DFT results

formula & space group & case & method & E$_{surf}$ [J/m2] \\
\hline
MnFeSi2O6 & C2/c & (001) surface, ending in O over O and O & r2SCAN+U & 1.49 \\
Al$_{2}$Ru & No. 139 & (001) facet, Al termination above Ru & r2SCAN meta-GGA & 1.77 \\
dipotassium hexafluoromanganate & No. 225 & (110) facet, 2 F termination above K$_{2}$MnF$_{2}$ & r2SCAN+U & 0.21 \\
HgMgS$_{2}$ & No. 156 & (11$\bar{2}$0) facet, HgMgS2 termination above HgMgS2 & r2SCAN meta-GGA & 0.39 \\